Computed values

cubic calcium silver silicide Ca2AgSi [#225] | WC | DOS within ~0.2 eV of E_F: 0.423 states/eV per atom | average Fermi velocity: 5.404 10⁵ m/s